With r²SCAN, we obtain for a Zn atom (bonded to 4 O; 3.63 Å from the defect) at an O vacancy (charge +2; the missing O was bonded to 2 Ga and 1 Zn; nearest metals Zn at 2.8 Å, Ga at 3.0 Å, Ga at 3.1 Å, Ga at 3.1 Å and Zn at 3.1 Å) in low-density a-InGaZnO4 (ρ = 5.24 g/cm³) (remark: such values missed their lab check; a learned potential made the glass; includes a lasting rearrangement of the glass) a quadrupole coupling C_Q of ⁶⁷Zn of 24.1 MHz and a field-gradient asymmetry η of 0.56.